First-principles data

## a-InGaZnO₄ (low density, 5.53 g/cc), O atom (of a hydroxyl; neighbours Ga at 1.92 Å (which has 4 O), Ga at 1.92 Å (4 O); H at 0.983 Å; 0.98 Å from the defect) at interstitial H (charge -1; as a hydroxyl; nearest metals Ga at 2.3 Å, Ga at 2.4 Å, Ga at 3.0 Å, Ga at 3.0 Å and Ga at 3.1 Å)
r2SCAN results
remark: such values missed their lab check; a learned potential made the glass; metals trap two of the electrons, and in HSE06 such forms are almost never as stable as charge +1; includes a lasting rearrangement of the glass
quadrupole coupling C_Q of ¹⁷O: 7.18 MHz
field-gradient asymmetry η: 0.57